{"formula": "adlayer of Cp on Al-terminated D023-ZrAl3(110)", "case": "in-plane cell area 2.45 nm²", "xc": "rev-vdW-DF2", "work function for an areal density of 0.4 adsorbates per nm² [eV]": 4.11, "Bader net charge per adsorbed species (mean) at 0.4/nm² [e]": -0.78, "work function for an areal density of 0.8 adsorbates per nm² [eV]": 4.02, "Bader net charge per adsorbed species (mean) at 0.8/nm² [e]": -0.79, "work function for an areal density of 2.0 adsorbates per nm² [eV]": 3.98, "Bader net charge per adsorbed species (mean) at 2.0/nm² [e]": -0.79}
{"formula": "atomic N adlayer on Si/Ti-terminated Ti5Si3(0001)", "case": "in-plane cell area 1.44 nm²", "xc": "rev-vdW-DF2", "work function for an areal density of 2.1 adsorbates per nm² [eV]": 4.60, "Bader net charge per adsorbed species (mean) at 2.1/nm² [e]": -1.77, "work function for an areal density of 4.2 adsorbates per nm² [eV]": 4.91, "Bader net charge per adsorbed species (mean) at 4.2/nm² [e]": -1.68}
{"formula": "Ta2Si", "sg": "I4/mcm, tetragonal", "case": "free-standing (110) nanofilm (thickness 1.6 nm), slab of 15 atomic layers cleaved to leave Ta 0.75 Å above the underlying Si plane on each face", "xc": "RPBE on rescaled r²SCAN geometries", "remark": "this method missed its lab check on elements' work functions", "work function [eV]": 3.89}
{"formula": "W", "sg": "Im-3m", "case": "free-standing 4.94 nm thick (110) film, 22 atomic layers", "xc": "RPBE on rescaled r²SCAN geometries", "remark": "this method missed its lab check on elements' work functions", "work function [eV]": 4.66}